We ran DFT (PBE) on TmCrSi3 in P63/mmc and found that its average volume per atom is 16.2 Å³/atom.

When KCaWNbO6 in F-43m (at 7.5 GPa) is calculated with r2SCAN meta-GGA, the cell length a is 7.847 Å, the ρ is 6.211 g cm⁻³, the mean NN distance is 2.112 Å, the shortest W–neighbor distance in the first coordination shell is 1.941 Å, the largest W–ligand distance in the first coordination shell is 1.941 Å and the ΔV/V0 is -3.326 %.

When AuAlPt2F12 in P-1 is calculated with DFT (PBEsol), the hole eff. mass (directional harmonic avg.) is 2.921 m₀.

We ran DFT (PBE) on orthorhombic intermetallic Ni₂InBi in Pmn2₁, No. 31 (+3.6% [010] uniaxial strain) and found that its density of states N(E) averaged over approximately EF ± 0.2 eV is 0.610 states/eV per atom, its strain energy is 2.926 meV per atom and its tension-positive uniaxial stress is 1.419 GPa.

We ran DFT (PBEsol) on monoclinic intermetallic PdCu₅Sn₂ in Pm, No. 6 and found that its density of states N(E) averaged over approximately EF ± 0.2 eV is 0.304 states/eV per atom.

We ran MACE-MPA-0 (machine-learned potential) on tetragonal lanthanum vanadium aluminum oxide (La₂VAlO₆) in P4/mmm, No. 123 (remark: without LO-TO splitting) and found that its highest optical phonon frequency at Γ is 620 cm⁻¹.

We ran DFT (PBE) on Mg7ZnO8 in P2/m (-1.5% biaxial strain in the (010) plane) and found that its cell length a is 5.136 Å, its length of lattice vector b is 3.035 Å, its cell parameter along the c axis is 9.837 Å, its ρ is 3.998 g cm⁻³, its mean NN distance is 2.092 Å and its shortest O–neighbor distance in the first coordination shell is 2.082 Å.

When a sheet of BiCl3 (+1.6% uniaxial strain in its plane, at right angles to a shortest lattice vector) is calculated with HSE06 hybrid DFT, the calculated band gap Eg is 4.27 eV.

We ran DFT (PBEsol) on zincblende CdTe (+1% [111] uniaxial strain) (remark: doubtful) and found that its ⟨ε∞⟩ is 9.592 and its isotropically averaged refractive index n(λ → ∞) is 3.097. Experimentally, unstrained CdTe (F-43m) has a refractive index of 2.7 (mid-IR optics). Experimentally, unstrained CdTe (sphalerite, F-43m) has an electronic permittivity of 7.19.

We ran DFT (PBEsol) on orthorhombic InGaAsP in Pmn2₁, No. 31 and found that its compression modulus is 68 GPa.

We ran DFT (PBE) on rhombohedral LiFeC₂O₆ in R32, No. 155 (-0.75% [0001] uniaxial strain) and found that its average volume per atom is 10.0 Å³/atom.

When monoclinic yttrium indium aluminum nitride (YInAlN₃) in P2₁, No. 4 (+2.4% [100]/[010] shear strain) is calculated with DFT (PBE), the strain energy is 1.724 meV per atom and the shear stress τ is 1.571 GPa.